monoclinic KLiMn(CO₃)(PO₄) (P2₁) was studied in r²SCAN+U, where its electric field gradient V_zz at C equals 2.99 ×10²¹ V/m², its EFG asymmetry parameter η at the C site equals 0.39, its electric field gradient V_zz at P equals -1.98 ×10²¹ V/m² and its EFG asymmetry parameter η at the P site equals 0.30.

Within r2SCAN meta-GGA, rhombohedral LaRh₄O₈ (R3̄m) is found to have an electric field gradient V_zz at La of -12.2 ×10²¹ V/m², an EFG asymmetry parameter η at the La site of 0.00, a La NQCC (absolute value) of 60.8 MHz and a La NQR frequency ν_NQR (highest line) of 13.0 MHz.